DFT results

Q: What does HSE06 give for Cd substituting for Hg in a sheet of HgI2 (1 in 8)?
A: The ionization energy is 7.10 eV.

Q: What does HSE06 give for triclinic Lu4Hf3O12 (1 1 0) in #2 (7.8 Å thick layer)?
A: The ionization energy is 7.01 eV.

Task: estimate the optB88-vdW result for orthorhombic Cd3Zn2Se2Te3 (1 0 0) in #44 (8.7 Å thick layer).
Answer: ionization energy 5.34 eV

Q: What does r²SCAN give for rhombohedral SrMnF6 (11-20) in #166 (7.1 Å thick layer)?
A: The ionization energy is 9.18 eV.

Q: What does GGA-PBEsol give for antifluorite lithium oxide (1 1 0) (11.3 Å thick layer)?
A: The ionization energy is 4.92 eV.

Task: estimate the r²SCAN result for the (1 0 0) face of paratellurite (tellurium dioxide) (9.7 Å thick layer).
Answer: ionization energy 6.01 eV

Q: What does MS-B86bl give for cubic PtBiS (0 0 1) in #198 (6.3 Å thick layer)?
A: The ionization energy is 4.46 eV.

Q: What does MGGAC give for trigonal BaTlAs (11-20) in #156 (11.5 Å thick layer)?
A: The ionization energy is 3.62 eV.